First-principles data

When AlMe3 adsorbed on chlorinated rutile TiO2(110), with 2.6 terminal Cl and 2.6 bridging Cl per nm² (coverage 0.87 per nm², intact) is calculated with rev-vdW-DF2//r²SCAN+rVV10 (remark: not checked against measurements; depends on the slab's thickness; at best metastable, as a reacted form is lower in r2SCAN+rVV10), the energy of adsorption from one-half of an isolated hexamethyldialuminum molecule is -0.49 eV.
When Cl_S point defect in unsupported puckered 2D GeS is calculated with dielectric-dependent range-separated hybrid r²SCAN (remark: the same atoms are lower as another defect; such values missed their lab check), the ε(+/0) − E$_{v}$ is 1.72 eV, the E$_{c}$ − ε(+/0) is 1.74 eV, the (+1/0) transition level referenced to vacuum is -4.42 eV, the ε(0/-) − E$_{v}$ is 2.12 eV, the E$_{c}$ − ε(0/-) is 1.34 eV and the (0/-1) transition level referenced to vacuum is -4.03 eV.
We ran scalar-relativistic LDA on an isolated neutral C–I atom pair (most stable electronic state found, E = 0 for the dissociated atoms) (remark: not checked against measurements; the basis may hold a barely bound electron too tightly) and found that its interaction energy at a separation of 0.15 Å is 10391.1 eV.
We ran B3LYP-D4/C-PCM on the first intermediate in the aqueous cleavage of the Si-Sn bond of Si(OH)3-SnH3 (a cluster model of SiGeSn) by water (3 further explicit waters, in pure water, associative path; at this point: adduct) and found that its Si–Sn distance to the leaving group is 2.764 angstrom.
We ran DFT-PBEsol on Hf$_{0.5}$Zr$_{0.5}$O$_{2}$ in the tetragonal P42/nmc structure with Y replacing 18.8% of the cations, charge-balanced by vacancies on 4.69% of the O sites (relaxed lattice parameters and positions (zero stress), one Hf$_{13}$Zr$_{13}$Y$_{6}$O$_{61}$ SQS, no configurational averaging) (remark: the tetragonal cell is distorted, and is tetragonal only on average; nearer to cubic than to tetragonal) and found that its min(a$_{pc}$, b$_{pc}$, c$_{pc}$) is 5.116 angstrom, its intermediate pseudocubic lattice constant is 5.125 angstrom and its longest pseudocubic lattice parameter is 5.125 angstrom.
When the gas-phase abstraction Pt(MeCp)(CH3)3 + Cl → Pt(cyclo[C(CH2)CHCHCHCH])(CH3)3 + HCl is calculated with r²SCAN-D4//ωB97X-D3(BJ) (remark: the same calculation in ωB97M-V missed its lab check on transition metals' reaction enthalpies), the enthalpy of reaction at 298 K is -67.3 kJ mol⁻¹.
When monoclinic (P21/c) Hf0.5Zr0.5O2 with Gd on 6.25% of the cation sites, Sc on 6.25% of the cation sites and compensating vacancies on 3.12% of the O sites (stress-free, one quasi-random Hf14Zr14Gd2Sc2O62 cell) is calculated with DFT-PBEsol (remark: not checked against measurements), the min(a$_{pc}$, b$_{pc}$, c$_{pc}$) is 5.164 angstrom, the intermediate pseudocubic lattice constant is 5.188 angstrom and the longest pseudocubic lattice parameter is 5.318 angstrom.
When the reaction [C5H14NSi]* + Si2Cl6 → Cl* + [C5H14NSi]Si(SiCl3)Cl2* at a full inhibitor layer of (dimethylamino)trimethylsilane (bound by SiMe3(NMe2) → SiC5H14N* + ½ H2; 2.0 per nm²) on clean W(110) surface (surface cell area 1.48 nm²) is calculated with optB88-vdW//r²SCAN+rVV10 (remark: not checked against measurements), the ΔE$_{rxn}$ (separated reactants → adsorbed products) is -0.29 eV.
We ran hybrid DFT (HSE06) on the $\mathrm{Cr_{i}}$ defect in 3C-silicon carbide (F$\bar{4}$3m, cubic) (remark: a lower state may be missing; this method missed its lab check on levels) and found that its free-to-bound emission linewidth at 300 K (electron capture in charge state +2) is 0.45 eV.
When the $\mathrm{Sn_{Ga}}$ defect in beta-gallium oxide (Ga_oct site, defect charge +1) is calculated with DFT (r2SCAN), the separation between the tin atom and each of its 3 nearest oxygen atoms is 2.03 angstrom, the radial force constant k$_{r}$ between Sn and each of its 3 nearest O neighbours is 11.1 eV/Å², the interatomic distance r(Sn–O) to the 4th closest O atom is 2.08 angstrom, the bond-stretching force constant k between Sn and its 4th closest O atom is 8.2 eV/Å², the distance from Sn to each of its 5th through 6th closest O neighbors is 2.10 angstrom and the bond-stretching force constant k between Sn and its 5th through 6th closest O atoms is 6.4 eV/Å².
We ran HSE06 (relaxed in HSE06) on interstitial O in a-InGaZnO$_{4}$ at a reduced density of 4.75 g/cm³ (average over sites, Fermi energy at the conduction band bottom, with respect to ½O$_{2}$) (remark: a learned potential made the glass; not checked against measurements, and a related check on crystals missed) and found that its E$_{f}$ (q = 0) is 0.86 eV, its E$_{f}$ (q = -1) is 0.09 eV and its E$_{f}$ (q = -2) is -1.40 eV.
When the first transition state in the aqueous cleavage of the B-O bond of B(OH)2-OPO(OH)2 (a cluster model of borophosphosilicate glass) by water (3 further explicit waters, in pure water, associative path; at this point: B-O forms) is calculated with ωB97M-V/SMD//B3LYP-D4, the B–O(leaving group) Wiberg bond index is 0.82, the IAO charge on the central B atom is 0.93 e, the intrinsic atomic orbital (IAO) charge of the departing oxygen is -0.84 e and the WBI of the forming B–O bond is 0.23.